r2SCAN+rVV10 gives the reaction [C2H3O2]* + MoCl5 → Cl* + [C2H3O2]MoCl4* at a full inhibitor layer of acetic acid (bound by AcOH + OH* → C2H3O2* + H2O; 4.1 per nm²) on a-MoO₃ surface (4.1 OH nm⁻²) representing the native oxide of molybdenum (simulation cell cross-section 1.46 nm²) (remark: not checked against measurements; a structure isn't fully relaxed; from a constrained structure, not a true saddle; one patch of a glass that a learned potential made; the reference layer relaxed to a lower form) a transition-state level, with the zero of energy at the separated reactants of 0.03 eV and a transition-state energy relative to the adsorbed state of 1.10 eV.
transition-state theory on HSE06-D3(BJ)//r2SCAN+rVV10 gives the reaction Hf(NEtMe)4 → Hf(NEtMe)3* + NEtMe* (opening one of the surface's Si-O bonds; Hf(NEtMe)4 = tetrakis(ethylmethylamido)hafnium) on noncrystalline SiO₂ with a surface Si-CH₃ concentration of 4.1 per nm² (1.45 nm² supercell, gas pressure 10 Pa) (remark: r2SCAN+rVV10 missed its lab check on sticking probabilities; a lower path may exist; may include the release of crowding strain; one patch of a glass that a learned potential made; the saddle covers only part of the step; the slab may have a lower form) a log10 of the site-normalized net reaction rate in s⁻¹ at 150 °C, with competing channels neglected of -19.3, a log10 of the site-normalized net reaction rate in s⁻¹ at 250 °C, with competing channels neglected of -17.2, a log10 of the site-normalized net reaction rate in s⁻¹ at 350 °C, with competing channels neglected of -15.7 and a log10 of the site-normalized net reaction rate in s⁻¹ at 450 °C, with competing channels neglected of -14.7.
r2SCAN+rVV10 gives tetrakis(dimethylamido)hafnium adsorbed on a full inhibitor layer of (dimethylamino)trimethylsilane (bound by SiMe3(NMe2) → SiC5H14N* + ½ H2; 1.9 per nm²) on clean c-TaN(100), distorted (simulation cell cross-section 1.54 nm²) (remark: not checked against measurements; its electronic state is in doubt; the ideal slab's distortion is peculiar to this cell) a molecular adsorption energy, E(surface + molecule) − E(surface) − E(molecule) of -0.98 eV.
transition-state theory on r2SCAN+rVV10 gives the reaction 2 SiC4H11O3* → SiC4H12O3* + C4H9 + SiHO3* at a full inhibitor layer of butyltrihydroxysilane (bound by Si(nBu)(OH)3 → SiC4H11O3* + ½ H2; 5.1 per nm²) on bare Ru(0001) surface (simulation cell cross-section 1.57 nm²) (remark: this method missed its lab check on layers' densities and losses; with estimated vibrations) an Arrhenius activation energy of the forward reaction at 250 °C of 2.62 eV, a log10(A/s⁻¹) for the forward reaction at 250 °C of 13.8, a base-10 logarithm of the forward rate constant in s⁻¹ at 250 °C of -11.4 and a base-10 logarithm of the per-site forward rate in s⁻¹ at 250 °C, assuming no reverse reaction of -11.4.
r2SCAN+rVV10 gives the reaction Hf(NMe2)4 → HfC8H24N4(H)* (in which the surface's O-H bond parts, with what it took from the surface in brackets; Hf(NMe2)4 = tetrakis(dimethylamido)hafnium) at a full inhibitor layer of 1-hexyne (bound by BuCCH + OH* → C6H9* + H2O; 5.0 per nm²) on amorphous HfO₂ surface bearing 6.7 OH groups per nm² (simulation cell cross-section 1.19 nm²) (remark: an unconfirmed saddle; one patch of a glass that a learned potential made; the inhibitors move aside, over an unknown barrier) a N–H distance of the forming or breaking bond in the activated complex of 1.27 Å and an O–H distance of the forming or breaking bond in the activated complex of 1.29 Å.
transition-state theory on r2SCAN+rVV10 predicts that the reaction N-H* + Al(iBu)3 → N-Al(iBu)2* + isobutane (Al(iBu)3 = triisobutylaluminium) on a-Si₃N₄ surface bearing 4.3 NH₂ groups and 4.3 NH groups per nm² (2.33 nm² supercell, gas pressure 10 Pa) (remark: not checked against measurements; its edge-sharing tetrahedra may be unusually reactive; one patch of a glass that a learned potential made; the slab has a lower form) has an E_a for desorption of the gaseous product (Arrhenius, 250 °C) of 0.31 eV, a log10(ν_des / s⁻¹) of the gaseous product at 250 °C of 15.3 and a lg(k_des/s⁻¹) for gaseous product desorption, T = 250 °C of 12.3.
r2SCAN+rVV10 gives the reaction MoO2Br* + H2 → MoHOBr(OH)* on TiN(111) with the next layer's N sites all occupied by O, H on one in three O, and the product of MoO₂Br₂ reacting at O-H* to give O-MoO₂Br* and HBr (simulation cell cross-section 0.93 nm²) (remark: not checked against measurements; a higher saddle may lie on the way; other bonds change too; the reference surface relaxed to a lower form) a transition-state energy relative to the adsorbed state of 1.36 eV and a transition-state level, with the zero of energy at the separated reactants of 1.29 eV.
transition-state theory on rev-vdW-DF2//r2SCAN+rVV10 gives the reaction Ta(NtBu)(NMe2)3 → C10H26N4Ta* + H* (by C-H scission; Ta(NtBu)(NMe2)3 = (tert-butylimido)tris(dimethylamido)tantalum) at a full inhibitor layer of (dimethylamino)trimethylsilane (bound by SiMe3(NMe2) → SiC5H14N* + ½ H2; 2.0 per nm²) on bare Mo(110) (1.54 nm² cell, gas at 10 Pa) (remark: not checked against measurements; with estimated vibrations) an Arrhenius E_a of the reaction from the adsorbed state at 250 °C of 1.14 eV, a common logarithm of the forward reaction rate coefficient (per second, from the adsorbed state) at 250 °C of -1.2 and a log10 of the reaction probability at 250 °C of -17.1.
transition-state theory on HSE06-D3(BJ)//r2SCAN+rVV10 predicts that MoO2Cl2 adsorbed on a full inhibitor layer of (dimethylamino)trimethylsilane (bound by SiMe3(NMe2) + H* → SiC3H9* + C2H7N; 3.3 per nm²) on Si-OH/Ge-H-terminated Si₀.₅Ge₀.₅(100), every dimer having OH on its Si and H on its Ge, on alternate sides of the row (1.22 nm² supercell, gas pressure 10 Pa) (remark: not checked against measurements; one random arrangement of the alloy; with estimated vibrations) has a lg θ_eq for molecular adsorption at 400 °C, with no reactions considered of -9.9.
transition-state theory on rev-vdW-DF2//r2SCAN+rVV10 predicts that the reaction [C6H6N]* + Ta(NMe2)5 → NMe2* + [C6H6N]Ta(NMe2)4* (Ta(NMe2)5 = pentakis(dimethylamido)tantalum) at a full inhibitor layer of aniline (bound by aniline → C6H6N* + ½ H2; 2.7 per nm²), less one molecule per cell, on bare W(110) surface (1.48 nm² supercell, gas pressure 10 Pa) (remark: not checked against measurements; from a constrained structure, not a true saddle; with estimated vibrations) has an Arrhenius E_a of the reaction from the adsorbed state at 250 °C of 1.85 eV, a common logarithm of the forward reaction rate coefficient (per second, from the adsorbed state) at 250 °C of -8.3, a log10 k_r (reverse reaction, k_r in s⁻¹) at 250 °C of -3.7 and a log10 of the reaction probability at 250 °C of -20.0.
transition-state theory on optB88-vdW//r2SCAN+rVV10 gives the reaction [C6H6N]* + MoCl5 → Cl* + [C6H6N]MoCl4* at a full inhibitor layer of aniline (bound by aniline → C6H6N* + ½ H2; 3.9 per nm²) on bare Cu(100) surface (1.01 nm² supercell, gas pressure 10 Pa) (remark: not checked against measurements; from a constrained structure, not a true saddle; the top may be a constrained point on the way into the layer; with estimated vibrations) a log10 k_r (reverse reaction, k_r in s⁻¹) at 400 °C of -5.8 and a log10 of the reaction probability at 400 °C of -11.3.
HSE06-D3(BJ)//r2SCAN+rVV10 gives the reaction [C4H9S]* + Hf(NMe2)4 → NMe2* + [C4H9S]Hf(NMe2)3 (Hf(NMe2)4 = tetrakis(dimethylamido)hafnium) at a full inhibitor layer of butanethiol (bound by BuSH + NH2* → C4H9S* + NH3; 3.4 per nm²), less one molecule per cell, on dimerized Si(100)-(2×1) slab bearing one NH₂ per dimer along one side of the row and one H per dimer along the other (simulation cell cross-section 1.18 nm²) (remark: not checked against measurements; from a constrained structure, not a true saddle) a transition-state level, with the zero of energy at the separated reactants of 0.11 eV and a transition-state energy relative to the adsorbed state of 0.98 eV.